DFT results

[r2SCAN] a-InGaZnO4 at a low density of 5.53 g/cm³, In atom (with a share of the trapped electrons; neighbours O at 2.09, 2.12, 2.14 and 2.23 Å; nearest metal In at 2.77 Å; 5.63 Å from the defect) at interstitial H (charge -1; as a hydroxyl; nearest metals Zn at 2.4 Å, Zn at 2.4 Å, Ga at 2.5 Å, In at 2.9 Å and Ga at 2.9 Å) (remark: not checked against measurements; a learned potential made the glass; metals trap two of the electrons, and in HSE06 such forms are almost never as stable as charge +1; includes a lasting rearrangement of the glass; without the cell's charged background, about 0.2 eV higher per unit of positive charge; with the core hole its sign may differ): initial-state In 1s binding-energy shift (relative to its element's mean in the defect-free film) = 0.23 eV, initial-state In 1s binding-energy shift (relative to the same atom without the defect) = 0.30 eV
[r2SCAN] amorphous In-Ga-Zn oxide (In:Ga:Zn = 4:1:1), In atom (with a share of the trapped electrons; neighbours O at 2.07, 2.11 and 2.16 Å; nearest metal In at 2.69 Å; 4.13 Å from the defect) at interstitial H (charge -1; as a hydroxyl; nearest metals In at 2.4 Å, In at 2.4 Å, In at 2.5 Å, In at 2.9 Å and Ga at 3.0 Å) (remark: not checked against measurements; a learned potential made the glass; metals trap two of the electrons, and in HSE06 such forms are almost never as stable as charge +1; includes a lasting rearrangement of the glass; without the cell's charged background, about 0.2 eV higher per unit of positive charge; with the core hole its sign may differ): initial-state In 1s binding-energy shift (relative to its element's mean in the defect-free film) = 0.45 eV, initial-state In 1s binding-energy shift (relative to the same atom without the defect) = 0.49 eV
[r2SCAN] amorphous In-Zn oxide (In:Zn = 1:3), In atom (with a share of the trapped electrons; neighbours O at 2.11, 2.24, 2.26 and 2.44 Å; nearest metal Zn at 2.74 Å; 1.89 Å from the defect) at an O vacancy (charge 0; the missing O was bonded to 1 In and 3 Zn; nearest metals Zn at 1.7 Å, In at 1.9 Å, Zn at 2.1 Å, Zn at 2.4 Å and Zn at 3.2 Å) (remark: not checked against measurements; a learned potential made the glass; it may ionize in a larger cell; with the core hole its sign may differ): initial-state In 1s binding-energy shift (relative to its element's mean in the defect-free film) = 0.30 eV, initial-state In 1s binding-energy shift (relative to the same atom without the defect) = 0.07 eV
[r2SCAN] amorphous multicomponent oxide with In, Ga and Zn cations in a mole ratio of 10:1:1, In atom (bonded to 6 O; 2.83 Å from the defect) at interstitial H (charge -1; as a hydroxyl; nearest metals In at 2.6 Å, In at 2.7 Å, In at 2.7 Å, In at 2.8 Å and In at 2.9 Å) (remark: not checked against measurements; a learned potential made the glass; it may ionize in a larger cell; metals trap two of the electrons, and in HSE06 such forms are almost never as stable as charge +1; without the cell's charged background, about 0.2 eV higher per unit of positive charge; with the core hole its sign may differ): initial-state In 1s binding-energy shift (relative to its element's mean in the defect-free film) = -0.32 eV, initial-state In 1s binding-energy shift (relative to the same atom without the defect) = -0.30 eV
[r2SCAN] amorphous multicomponent oxide with In, Ga and Zn cations in a mole ratio of 3:1:1, In atom (bonded to 5 O; 3.98 Å from the defect) at interstitial H (charge -1; as a hydroxyl; nearest metals In at 2.4 Å, In at 2.5 Å, In at 2.9 Å, Ga at 2.9 Å and Ga at 3.3 Å) (remark: not checked against measurements; a learned potential made the glass; metals trap two of the electrons, and in HSE06 such forms are almost never as stable as charge +1; without the cell's charged background, about 0.2 eV higher per unit of positive charge; with the core hole its sign may differ): initial-state In 1s binding-energy shift (relative to its element's mean in the defect-free film) = 0.11 eV, initial-state In 1s binding-energy shift (relative to the same atom without the defect) = 0.01 eV
[r2SCAN] a-In-Ga-O (cation ratio In:Ga = 3:1), In atom (bonded to 6 O and 1 H; to 6 O without the defect; 2.00 Å from the defect) at interstitial H (charge -1; as H on metal; nearest metals In at 1.8 Å, In at 2.0 Å, Ga at 2.8 Å, In at 3.0 Å and Ga at 3.1 Å) (remark: not checked against measurements; a learned potential made the glass; usually not the lowest form at this charge; without the cell's charged background, about 0.2 eV higher per unit of positive charge; with the core hole its sign may differ): initial-state In 1s binding-energy shift (relative to its element's mean in the defect-free film) = 0.16 eV, initial-state In 1s binding-energy shift (relative to the same atom without the defect) = 0.07 eV
[r2SCAN] a-In-Zn-O (cation ratio In:Zn = 1:1), In atom (bonded to 5 O; 2.96 Å from the defect) at interstitial H (charge -1; as H on metal; nearest metals Zn at 1.7 Å, In at 1.8 Å, Zn at 2.7 Å, Zn at 2.8 Å and Zn at 2.8 Å) (remark: not checked against measurements; a learned potential made the glass; usually not the lowest form at this charge; without the cell's charged background, about 0.2 eV higher per unit of positive charge; with the core hole its sign may differ): initial-state In 1s binding-energy shift (relative to its element's mean in the defect-free film) = 0.15 eV, initial-state In 1s binding-energy shift (relative to the same atom without the defect) = -0.20 eV
[r2SCAN] amorphous multicomponent oxide with In, Ga and Zn cations in a mole ratio of 4:2:3, In atom (neighbours O at 2.15, 2.17, 2.27, 2.28 and 2.31 Å; H at 1.80 Å; nearest metal In at 3.04 Å; 1.8 Å from the defect) at interstitial H (charge -1; as H on metal; nearest metals In at 1.8 Å, Zn at 2.3 Å, In at 2.8 Å, Zn at 3.0 Å and Zn at 3.1 Å) (remark: not checked against measurements; a learned potential made the glass; usually not the lowest form at this charge; without the cell's charged background, about 0.2 eV higher per unit of positive charge; with the core hole its sign may differ): initial-state In 1s binding-energy shift (relative to its element's mean in the defect-free film) = 0.04 eV, initial-state In 1s binding-energy shift (relative to the same atom without the defect) = 0.06 eV
[r2SCAN] amorphous multicomponent oxide with In, Ga and Zn cations in a mole ratio of 3:1:2, In atom (bonded to 5 O and 1 H; to 6 O without the defect; 2.29 Å from the defect) at an O vacancy holding one H (charge +1; as H on metal; the missing O was bonded to 2 In and 1 Ga; nearest metals In at 2.0 Å, In at 2.4 Å, Ga at 2.4 Å, Ga at 3.2 Å and Zn at 3.5 Å) (remark: not checked against measurements; a learned potential made the glass; without the cell's charged background, about 0.2 eV higher per unit of positive charge; with the core hole its sign may differ): initial-state In 1s binding-energy shift (relative to its element's mean in the defect-free film) = 0.37 eV, initial-state In 1s binding-energy shift (relative to the same atom without the defect) = 0.27 eV
[r2SCAN] a-In-Zn-O (cation ratio In:Zn = 5:1), In atom (bonded to 5 O; 2.71 Å from the defect) at interstitial H (charge -1; as a hydroxyl; nearest metals Zn at 2.4 Å, Zn at 2.5 Å, In at 2.7 Å, In at 2.7 Å and In at 3.5 Å) (remark: not checked against measurements; a learned potential made the glass; it may ionize in a larger cell; metals trap two of the electrons, and in HSE06 such forms are almost never as stable as charge +1; includes a lasting rearrangement of the glass; without the cell's charged background, about 0.2 eV higher per unit of positive charge; with the core hole its sign may differ): initial-state In 1s binding-energy shift (relative to its element's mean in the defect-free film) = 0.33 eV, initial-state In 1s binding-energy shift (relative to the same atom without the defect) = -0.04 eV
[r2SCAN] amorphous multicomponent oxide with In, Ga and Zn cations in a mole ratio of 5:1:6, In atom (with a share of the trapped electrons; neighbours O at 2.18, 2.22, 2.24 and 2.34 Å; nearest metal Zn at 2.73 Å; 2.71 Å from the defect) at interstitial H (charge -1; as a hydroxyl; nearest metals Zn at 2.3 Å, Zn at 2.4 Å, In at 2.7 Å, In at 2.7 Å and In at 3.1 Å) (remark: not checked against measurements; a learned potential made the glass; metals trap two of the electrons, and in HSE06 such forms are almost never as stable as charge +1; includes a lasting rearrangement of the glass; without the cell's charged background, about 0.2 eV higher per unit of positive charge; with the core hole its sign may differ): initial-state In 1s binding-energy shift (relative to its element's mean in the defect-free film) = 0.43 eV, initial-state In 1s binding-energy shift (relative to the same atom without the defect) = 0.63 eV